Calculated properties

Crystal & Space group & System & Method & Remark & Result \\
\hline
ordered Cd0.25Zn0.75O & Amm2, orthorhombic & Cu on the Zn site (site 2 of 2), 8.33% Cu & PBEsol+U & - & total spin moment per cell 1 Bohr magnetons; largest local magnetic moment (spin contribution) 0.753 Bohr magnetons \\
WMoSTe3 & P3m1 & Cl substituting for S, under +2.4% of biaxial strain in the (0001) plane (on the ordered crystal's own axes), 1 in 4 & rev-vdW-DF2 & - & length of lattice vector a 3.523 Å; cell length c 13.51 Å; average nearest-neighbor distance at the 3-coordinate dopant site 2.583 Å; change in average atomic volume 0.432 % \\
4H-ZnS & P63mc, hexagonal & neutral Zn vacancy defect (site 2 of 2), 32-atom cell & r²SCAN & doubtful: the moment doesn't fit the electron count, so bands are partly filled on this k-mesh & total spin moment per cell 1.642 Bohr magnetons; largest local magnetic moment (spin contribution) 0.249 Bohr magnetons \\
ScInAlN3 & Cc & Sn substituting for Al, 1 in 6 & PBE & - & length of lattice vector a 10.35 Å; b lattice parameter 5.961 Å; cell length c 5.414 Å; average nearest-neighbor distance at the 4-coordinate dopant site 2.085 Å; change in average atomic volume 3.092 % \\